Computed values

[transition-state theory on rev-vdW-DF2//r²SCAN+rVV10] a-SiO2 with an OH site density of 4.1 sites/nm², reaction Mo(MeCp)(CO)2(NO) → Mo(MeCp)(CO)(NO)* + CO (Mo(MeCp)(CO)2(NO) = dicarbonyl(methylcyclopentadienyl)(nitrosyl)molybdenum) at a full inhibitor layer of (dimethylamino)trimethylsilane (bound by SiMe3(NMe2) + H* → SiC3H9* + C2H7N; 2.8 per nm²), less one molecule per cell,, lateral cell area 1.45 nm², under 10 Pa of gas (remark: not checked against measurements; an unconfirmed saddle; one patch of a glass that a learned potential made; the slab has a lower form; with estimated vibrations): log10 of the net rate per site in s⁻¹, ignoring competing reactions (150 °C) = -17.1, log10 of the net rate per site in s⁻¹, ignoring competing reactions (250 °C) = -14.2, log10 of the net rate per site in s⁻¹, ignoring competing reactions (350 °C) = -12.2